DFT results

With r2SCAN+rVV10, we obtain for Cu2HgSnTe2S2 (C2) a field gradient Vzz (Te) of 37.3 ×10²¹ V/m², a field gradient's asymmetry (Te) of 0.69, a field gradient Vzz (S) of 8.64 ×10²¹ V/m², a field gradient's asymmetry (S) of 0.66, a quadrupole coupling size (S) of 14.5 MHz and a highest NQR line (S) of 7.76 MHz.

Calculations on PuSbO5 (C2/c) with r2SCAN+U yield a field gradient Vzz (Sb) of -17.4 ×10²¹ V/m², a field gradient's asymmetry (Sb) of 0.78, a quadrupole coupling size (Sb) of 228 MHz and a highest NQR line (Sb) of 62.7 MHz.

With r2SCAN, we obtain for YTi2Si2 (I4/mmm) a field gradient Vzz (Y) of -6.40 ×10²¹ V/m², a field gradient's asymmetry (Y) of 0.11, a field gradient Vzz (Ti) of -0.25 ×10²¹ V/m², a field gradient's asymmetry (Ti) of 0.59, a quadrupole coupling size (Ti) of 1.52 MHz and a highest NQR line (Ti) of 0.315 MHz.

Calculations on CoNi6Cu2 (P-6m2) with r2SCAN yield a field gradient Vzz (Co) of 2.74 ×10²¹ V/m², a field gradient's asymmetry (Co) of 0.00, a quadrupole coupling size (Co) of 27.8 MHz, a highest NQR line (Co) of 5.97 MHz, a field gradient Vzz (Cu) of -0.35 ×10²¹ V/m² and a field gradient's asymmetry (Cu) of 0.00.

Calculations on Na3Cd3RuO8 (R-3m) with r2SCAN yield a field gradient Vzz (Na) of -0.83 ×10²¹ V/m², a field gradient's asymmetry (Na) of 0.19, a quadrupole coupling size (Na) of 2.09 MHz, a highest NQR line (Na) of 1.05 MHz, a field gradient Vzz (Cd) of 10.3 ×10²¹ V/m² and a field gradient's asymmetry (Cd) of 0.86.

Calculations on SrSnSiS4 (P21/m) with r2SCAN yield a field gradient Vzz (Sr) of -3.92 ×10²¹ V/m², a field gradient's asymmetry (Sr) of 0.40, a quadrupole coupling size (Sr) of 28.9 MHz, a highest NQR line (Sr) of 4.75 MHz, a field gradient Vzz (Sn) of -2.61 ×10²¹ V/m² and a field gradient's asymmetry (Sn) of 0.66.

With r2SCAN, we obtain for Ti5Ru4Pd (P4/mmm) a field gradient Vzz (Pd) of -1.47 ×10²¹ V/m², a field gradient's asymmetry (Pd) of 0.00, a quadrupole coupling size (Pd) of 23.5 MHz and a highest NQR line (Pd) of 7.06 MHz.

With r2SCAN, we obtain for CaYPtGa (Amm2) a field gradient Vzz (Ga) of -6.73 ×10²¹ V/m², a field gradient's asymmetry (Ga) of 0.79, a quadrupole coupling size (Ga) of 27.8 MHz and a highest NQR line (Ga) of 15.3 MHz.

With r2SCAN+U, we obtain for NaNp2F8 (P-1) a field gradient Vzz (Na) of -1.16 ×10²¹ V/m², a field gradient's asymmetry (Na) of 0.25, a quadrupole coupling size (Na) of 2.91 MHz and a highest NQR line (Na) of 1.47 MHz.

Calculations on CuPO3F·2H2O (P21/c) with r2SCAN+U+rVV10 yield a field gradient Vzz (F) of 16.9 ×10²¹ V/m² and a field gradient's asymmetry (F) of 0.03.

With r2SCAN+rVV10, we obtain for KCdRuCl6 (P312) a field gradient Vzz (K) of -1.21 ×10²¹ V/m², a field gradient's asymmetry (K) of 0.00, a quadrupole coupling size (K) of 1.77 MHz, a highest NQR line (K) of 0.884 MHz, a field gradient Vzz (Cd) of 3.34 ×10²¹ V/m² and a field gradient's asymmetry (Cd) of 0.00.

Calculations on AmMgH4 (Cmc21) with r2SCAN yield a field gradient Vzz (Mg) of -1.09 ×10²¹ V/m², a field gradient's asymmetry (Mg) of 0.49, a quadrupole coupling size (Mg) of 5.25 MHz and a highest NQR line (Mg) of 1.51 MHz.

Calculations on ScRuGa2 (P21/m) with r2SCAN yield a field gradient Vzz (Sc) of -3.37 ×10²¹ V/m², a field gradient's asymmetry (Sc) of 0.92, a quadrupole coupling size (Sc) of 17.9 MHz, a highest NQR line (Sc) of 3.49 MHz, a field gradient Vzz (Ru) of -4.58 ×10²¹ V/m² and a field gradient's asymmetry (Ru) of 0.12.

Calculations on MnRu5 (P-62m) with r2SCAN yield a field gradient Vzz (Mn) of 0.78 ×10²¹ V/m², a field gradient's asymmetry (Mn) of 0.91, a quadrupole coupling size (Mn) of 6.24 MHz and a highest NQR line (Mn) of 1.68 MHz.

With r2SCAN, we obtain for NaMgAsO4 (Pnma) a field gradient Vzz (Na) of 1.28 ×10²¹ V/m², a field gradient's asymmetry (Na) of 0.64, a quadrupole coupling size (Na) of 3.23 MHz, a highest NQR line (Na) of 1.72 MHz, a field gradient Vzz (Mg) of 1.40 ×10²¹ V/m² and a field gradient's asymmetry (Mg) of 0.60.

Calculations on CrRuIr2 (P4/mmm) with r2SCAN yield a field gradient Vzz (Cr) of -0.11 ×10²¹ V/m², a field gradient's asymmetry (Cr) of 0.00, a quadrupole coupling size (Cr) of 0.411 MHz, a highest NQR line (Cr) of 0.206 MHz, a field gradient Vzz (Ru) of -1.82 ×10²¹ V/m² and a field gradient's asymmetry (Ru) of 0.00.